## Nb5Au2 [I4/mmm], neutral antisite niobium on the gold sublattice (Nb_Au), supercell of 35 atoms
DFT-PBEsol results
electronic DOS in a window of about ±0.4 eV centered on the Fermi energy: 0.918 states/eV per atom

## Gd2O3 [Ia-3], hafnium replacing gadolinium (Hf_Gd) (site 1 of 2), substitution level 1/16
hybrid DFT (HSE06) results
theoretical maximum bandgap in the neighbourhood of the Fermi energy: 4.734 eV
theoretical E_LUMO − E_HOMO: 0.000 eV
experiment: undoped Gd2O3 (Ia-3): band gap 5.2 eV